First-principles data

beta-Si3N4, Tc_Si center, net spin 1 μB at charge 0 and 0 μB at charge -1 by DD-r2SCAN (remark: such values missed their lab check) -> full width at half maximum of the emission band at 0 K for electron capture at charge 0 0.52 eV, emission FWHM at 0 K for hole capture in charge state -1 0.52 eV
monoclinic HfO2 [P21/c, No. 14], Fe_i center, net spin 2 μB at charge 0 and 1 μB at charge -1 by HISS (remark: the host also self-traps holes; such values missed their lab check) -> emission FWHM at 0 K for hole capture in charge state -1 0.45 eV